First-principles data

- rubidium fluoride [No. 221]: WC (remark: doubtful: it includes the strain energy of another functional's geometry) relative energy (rocksalt phase = 0) 85.03 meV per atom